VPd5As (P4/mmm, no. 123) / r²SCAN+D3(BJ)-ATM / N(E) within ~0.4 eV of EF 0.511 states/eV per atom / spin polarization near EF 57.00 % / largest local spin magnetic moment μ_spin 2.077 μ_B